Computed values

[r²SCAN] TiCuCoAl (space group F-43m, cubic) (remark: doubtful: a missing or small moment may come from starting with too little spin, or none): lowest optical phonon at the zone centre (negative if imaginary) = 130.4 cm⁻¹
[PBEsol] Cu2GeTe3 (space group Imm2, orthorhombic) (remark: without LO-TO splitting): highest zone-center phonon = 217 cm⁻¹
[HSE06] BeCdGe2Sb4 (space group I-4, tetragonal): computed band gap = 0.5 eV
[optB88-vdW] ZnHfF6 (space group R-3, rhombohedral): volume = 13 Å³ per atom
[PBEsol] Hf4Sn2Bi3Sb3 (space group Fmm2, orthorhombic): bulk modulus = 90 GPa
[r²SCAN] Mg2BeZn3Te6 (space group P3m1, trigonal): computed smallest direct gap = 2.033 eV
[optB88-vdW] HfRu2In (space group P4/mmm): volume = 17 Å³ per atom
[AM05] Cs6OTe2 (space group P-3m1, trigonal): electron effective mass = 0.29 electron masses